Calculated properties

With SevenNet-0 (machine-learned potential), we obtain for FePtNi2 [I-4m2, #119] a compression modulus of 161 GPa.
With r2SCAN, we obtain for La2SeSF2 [P4mm, #99] (superlattice with a 1 + 1 repeat) an enthalpy of formation of -3.4 eV per atom.